Computed values

compound	symmetry	system	theory	remark	result
Fe4Pt5Ni	P4/mmm	-	PET-OMat-S (machine-learned potential)	-	E$_{form}$ -0.21 eV per atom
SrMgPdGe$_2$	I-4m2, #119	-	AM05	-	density of states N(E) averaged over approximately E$_F$ ± 0.4 eV 0.379 states/eV per atom
YAlCO	P6$_3$mc, #186	(11-20)-oriented surface, 5.1 Å thick film	HSE06	-	calculated direct band gap 1.374 eV
NaY2AgSe4	P2/m	neutral Ag-on-Y antisite (site 1 of 2), 32-atom cell, from the pure elements	LDA	doubtful: it includes the strain energy of another functional's geometry	formation enthalpy 5.74 eV
TiNi$_2$Si$_6$	P-3m1, #164	(10-10)-oriented surface, 12.8 Å thick film	r2SCAN	-	mean nearest-neighbour distance 2.314 Å; slab thickness between the outermost nuclei 11.72 Å; shortest nearest-neighbor distance 2.199 Å
ZnC	P-3m1, #164	neutral vacancy on the Zn sublattice (V$_\text{Zn}$), 36-atom supercell	r²SCAN+D3(BJ)	-	average outward movement of the atoms coordinating the defect site -0.058 Å; greatest distance moved by any host atom 0.122 Å
CeSi$_2$ (cerium disilicide)	I4$_1$/amd, #141	(110)-oriented surface, 8.6 Å thick film	BEEF-vdW	doubtful: it includes the strain energy of another functional's geometry	γ$_{surf}$ 1.05 J/m^2
Ga6N5P	R3	-	DD-RSH-CAM	-	calculated widest DOS gap near the Fermi level E$_F$ 2.553 eV; calculated HOMO-LUMO gap 2.553 eV
Ta$_2$Ni$_3$Ge	P6$_3$/mmc, #194	-	HSE12	-	calculated band gap 0.00 eV
Mg$_3$BN$_3$ (magnesium boron nitride)	P4/mmm, #123	In-for-B substitution (In$_\text{B}$), 1 out of 8	MACE-MPA-0 (machine-learned potential)	-	substitutional energy 4.56 eV
Ge2N2O	Cm	Zn substituting for Ge, 1 in 12	HSE06	-	substitutional energy 4.46 eV
NiS$_2$ (nickel disulfide)	-	(100)-cut slab, ≈9-Å-thick layer	BLYP	-	vacuum work function 4.91 eV
Rh$_3$Ga$_2$S$_2$	R-3m, #166	-	PET-OMat-S (machine-learned potential)	-	stiffness matrix element C44 63.32 GPa; ω$_{max}$(Γ) of the simulation cell 435.9 cm^-1; ν$_{VRH}$ 0.254; polycrystalline longitudinal sound velocity 5.317 km/s; v$_t$ (polycrystal) 3.054 km/s; θ$_D$ from elastic constants 398.7 K
Bi$_2$O$_2$Se (bismuth oxyselenide)	I4/mmm, #139	Te-for-Se substitution (Te$_\text{Se}$), 1 out of 5	HSE06	-	a-axis length 3.898 Å; unit cell dimension c 12.35 Å; average distance from the impurity site to the 20 nearest atoms 3.580 Å; ΔV/V (per-atom volumes) 1.969 %
Ti$_6$CoCu	I4/mmm, #139	-	EAM (force field)	without LO-TO splitting	highest Γ-point phonon frequency 280 cm^-1
AgAlSiTe$_4$	I-4, #82	-	r2SCAN	-	stiffness matrix element C33 48.44 GPa; stiffness matrix element C44 26.05 GPa; ν$_{VRH}$ 0.257; polycrystalline longitudinal sound velocity 3.306 km/s; v$_t$ (polycrystal) 1.890 km/s; θ$_D$ from elastic constants 198.8 K
Ni$_3$Cu	C2/m, #12	-	PBEsol	-	density of states N(E) averaged over approximately E$_F$ ± 0.2 eV 1.366 states/eV per atom; average electron speed at the Fermi level 2.154 10⁵ m/s; spin polarization near the Fermi level -70.79 %; maximum local spin moment 0.525 μ_B
Ni$_3$CuAl$_4$	Pmmm, #47	Co-for-Cu substitution (Co$_\text{Cu}$), 1 out of 4	r²SCAN+SOC	-	density of states N(E) averaged over approximately E$_F$ ± 0.4 eV 0.381 states/eV per atom
Rh$_3$Ga	I4/mmm, #139	(100)-oriented surface, 7.7 Å thick film	r2SCAN	-	mean nearest-neighbour distance 2.617 Å; slab thickness between the outermost nuclei 5.813 Å; shortest nearest-neighbor distance 2.602 Å
Ge$_2$VF$_8$	C2/m, #12	-	LDA+U	-	maximum local spin moment 0.986 μ_B
SrPb$_2$Te$_3$	P-3m1, #164	neutral vacancy on the Te sublattice (V$_\text{Te}$) (next to 6 Pb), 24-site supercell, all Δμ = 0 relative to the elemental phases	MACE-MPA-0 (machine-learned potential)	doubtful	formation enthalpy 2.19 eV
GdBiO$_4$	P2$_1$/c, #14	(001)-oriented surface, 3.9 Å thick film	r2SCAN	-	γ$_{surf}$ 1.07 J/m^2
Nb$_2$Cr$_3$Si	P6$_3$/mmc, #194	-	PET-OMat-S (machine-learned potential)	-	Hill-averaged shear modulus G$_H$ 104.3 GPa; Hill-averaged Young's modulus 270.1 GPa; stiffness matrix element C11 358.2 GPa; stiffness matrix element C12 147.2 GPa; stiffness matrix element C13 144.1 GPa; stiffness matrix element C33 389.3 GPa
Y2HfTi3Rh6	I4mm	-	r2SCAN	-	calculated density 9.122 g/cc; mean nearest-neighbour distance 2.713 Å; a-axis length 4.423 Å; unit cell dimension c 20.79 Å; mean Hf–neighbor distance (8 nearest neighbors) 2.707 Å; mean Ti–neighbor distance (8 nearest neighbors) 2.679 Å